DFT results

## Sc2CBi (space group P63/mmc)
DFT (r2SCAN) results
average Bader volume of Sc: 11.0 Å3
average Bader volume of C: 19.2 Å3
average Bader volume of Bi: 34.0 Å3

## GeTa3S6 (space group P63/mcm)
DFT (r2SCAN) results
average Bader volume of Ge: 17.5 Å3
average Bader volume of Ta: 13.1 Å3
average Bader volume of S: 23.4 Å3

## Al2Au4Ag3 (space group C2/m)
DFT (r2SCAN) results
average Bader volume of Ag: 17.2 Å3
average Bader volume of Au: 21.3 Å3
average Bader volume of Al: 7.7 Å3

## PtPd4Sc5 (space group P4/mmm)
DFT (r2SCAN) results
average Bader volume of Sc: 10.7 Å3
average Bader volume of Pd: 24.7 Å3
average Bader volume of Pt: 25.9 Å3

## Au7Cu (space group Fm-3m)
DFT (r2SCAN) results
average Bader volume of Cu: 12.1 Å3
average Bader volume of Au: 17.6 Å3

## AgSeO3 (space group P-1)
r2SCAN+rVV10 results
average Bader volume of Ag: 16.9 Å3
average Bader volume of Se: 15.8 Å3
average Bader volume of O: 14.6 Å3

## Nb2Cr4Ge3C3 (space group C2/c)
DFT (r2SCAN) results
average Bader volume of Nb: 12.5 Å3
average Bader volume of Cr: 9.4 Å3
average Bader volume of Ge: 18.0 Å3
average Bader volume of C: 10.7 Å3

## Au3Ba (space group Pmmm)
DFT (r2SCAN) results
average Bader volume of Ba: 26.3 Å3
average Bader volume of Au: 28.4 Å3

## GaCu4La2Si3 (space group P-4m2)
DFT (r2SCAN) results
average Bader volume of La: 20.7 Å3
average Bader volume of Cu: 15.0 Å3
average Bader volume of Ga: 16.4 Å3
average Bader volume of Si: 18.4 Å3

## Co(NO3)2·2H2O (space group P21/c)
r2SCAN+U+rVV10 results
average Bader volume of Co: 9.1 Å3
average Bader volume of N: 5.6 Å3
average Bader volume of H: 1.9 Å3
average Bader volume of O: 14.0 Å3

## C9H10N2S2 (space group P-1)
r2SCAN+rVV10 results
average Bader volume of C: 10.6 Å3
average Bader volume of H: 6.2 Å3
average Bader volume of N: 13.9 Å3
average Bader volume of S: 28.3 Å3

## GaCa3As3 (space group Cmce)
r2SCAN+rVV10 results
average Bader volume of Ca: 14.7 Å3
average Bader volume of Ga: 15.0 Å3
average Bader volume of As: 38.3 Å3

## Sn2CoBa3O9 (space group P-3m1)
r2SCAN+U results
average Bader volume of Ba: 21.1 Å3
average Bader volume of Co: 7.2 Å3
average Bader volume of Sn: 9.6 Å3
average Bader volume of O: 12.7 Å3

## TlCo(SO4)2 (space group C2/m)
r2SCAN+U results
average Bader volume of Tl: 30.4 Å3
average Bader volume of Co: 7.5 Å3
average Bader volume of S: 3.6 Å3
average Bader volume of O: 15.0 Å3

## barite-type barium tetrafluoroberyllate
DFT (r2SCAN) results
average Bader volume of Ba: 22.9 Å3
average Bader volume of Be: 1.3 Å3
average Bader volume of F: 14.5 Å3

## In2PdNi (space group Fm-3m)
DFT (r2SCAN) results
average Bader volume of Ni: 14.3 Å3
average Bader volume of Pd: 18.2 Å3
average Bader volume of In: 16.5 Å3

## RhGeF6 (space group P-1)
DFT (r2SCAN) results
average Bader volume of Rh: 15.1 Å3
average Bader volume of Ge: 5.5 Å3
average Bader volume of F: 12.9 Å3

## SnAu5La6 (space group Cmmm)
DFT (r2SCAN) results
average Bader volume of La: 23.2 Å3
average Bader volume of Au: 31.4 Å3
average Bader volume of Sn: 33.9 Å3

## ZrPO4F (space group C2/c)
DFT (r2SCAN) results
average Bader volume of Zr: 10.1 Å3
average Bader volume of P: 2.7 Å3
average Bader volume of O: 17.2 Å3
average Bader volume of F: 15.6 Å3

## In2Pd3Sc (space group P-3m1)
DFT (r2SCAN) results
average Bader volume of Sc: 10.5 Å3
average Bader volume of Pd: 20.0 Å3
average Bader volume of In: 17.1 Å3

## ZnRh5Mg6 (space group Immm)
DFT (r2SCAN) results
average Bader volume of Mg: 5.2 Å3
average Bader volume of Rh: 25.7 Å3
average Bader volume of Zn: 19.4 Å3

## TaSrCsS4 (space group P21/m)
r2SCAN+rVV10 results
average Bader volume of Cs: 39.0 Å3
average Bader volume of Sr: 19.4 Å3
average Bader volume of Ta: 14.2 Å3
average Bader volume of S: 35.6 Å3

## Zn2NI (space group Pnma)
DFT (r2SCAN) results
average Bader volume of Zn: 13.6 Å3
average Bader volume of N: 14.0 Å3
average Bader volume of I: 38.1 Å3

## RuIrO4 (space group I41md)
DFT (r2SCAN) results
average Bader volume of Ru: 10.8 Å3
average Bader volume of Ir: 12.0 Å3
average Bader volume of O: 10.1 Å3